- H-terminated GaN(000-1), neutral Ge atom on Ga's site, 3/4 ML H, 1.05 nm² supercell: rev-vdW-DF2//r2SCAN+rVV10 (remark: r2SCAN+rVV10 missed its lab check; its electronic state is in doubt; the polar slab has an unscreened field) 6th-to-2nd-layer segregation energy, negative when segregation is favoured -0.06 eV
- clean GaN(0001)-(2×2) with Ga adatoms, neutral S atom on N's site, surface cell area 1.05 nm²: HSE06-D3(BJ)//r2SCAN+rVV10 (remark: r2SCAN+rVV10 missed its lab check; may include the trapping of the dopant's carrier; the polar slab has an unscreened field) 6th-to-2nd-layer segregation energy, negative when segregation is favoured -1.79 eV, energy change on moving the atom from the sixth to the fourth layer -0.49 eV
- H-terminated GaN(000-1), neutral Be atom on Ga's site, 3/4 ML H, 1.05 nm² supercell: r2SCAN+rVV10 (remark: this method missed its lab check; may include the trapping of the dopant's carrier; the polar slab has an unscreened field) 6th-to-2nd-layer segregation energy, negative when segregation is favoured -0.93 eV, energy change on moving the atom from the sixth to the fourth layer -0.19 eV